formula & space group & method & volume [Å³ per atom] \\
\hline
orthorhombic Zr$_4$GeO$_{10}$ & Immm & SevenNet-l3i5 (machine-learned potential) & 11.0 \\
monoclinic Ge$_2$Bi$_2$SeTe$_4$ & Cm & r²SCAN+rVV10 & 31.6 \\